Computed values

Task: estimate the HISS result for a monoclinic YHOSe(010) slab (space group #11) (9.9 Å film).
Answer: calculated bandgap energy 3.87 eV

Task: estimate the HSE06 hybrid DFT result for Sc4AsS3 (space group I4/mmm).
Answer: calculated bandgap energy 0.00 eV

Q: What does r2SCAN meta-GGA give for the (100) surface of Sc6RuCo (space group I4/mmm) (6.7 Å film)?
A: The calculated bandgap energy is 0.00 eV.

Q: What does HSE06 hybrid DFT give for tetragonal GaZn2CaSi (space group #119)?
A: The calculated bandgap energy is 0.00 eV.

Q: What does HISS give for tetragonal CuYbSb2 (space group #129)?
A: The calculated bandgap energy is 0.00 eV.

Task: estimate the HSE06+D3 result for a two-dimensional crystal of monoclinic SnZrS4 (space group #8) (4 layers).
Answer: calculated bandgap energy 1.17 eV

Q: What does r2SCAN meta-GGA give for a monoclinic PtSeTe(010) slab (space group #11) (9.8 Å film)?
A: The calculated bandgap energy is 0.00 eV.

Task: estimate the HSE12 result for the (100) surface of Mg3MnO4 (space group I4/mmm) (4.3 Å film) (remark: not the ground state).
Answer: calculated bandgap energy 2.63 eV